Computed values

| compound | space group | functional | result |
|---|---|---|---|
| NpCu2Rb2Te4 | C2/m | r2SCAN+rVV10 | Rb 4p electron count per atom (filled states) 6.0; DOS-weighted average of E − E_VBM over occupied Rb 4p states -11.81 eV; Cu 3d electron count per atom (filled states) 9.8; DOS-weighted average of E − E_VBM over occupied Cu 3d states -2.20 eV; Np 6d electron count per atom (filled states) 2.4; Np 5f electron count per atom (filled states) 4.1 |
| AlCr2TiC2 | P63/mmc | DFT-r2SCAN | Ti 3d electron count per atom (filled states) 2.8; Cr 3d electron count per atom (filled states) 5.0; band center ε_3d − E_F of occupied Cr states -2.48 eV; Al 3p electron count per atom (filled states) 2.2; band center ε_3p − E_F of occupied Al states -3.46 eV; C 2p electron count per atom (filled states) 3.3 |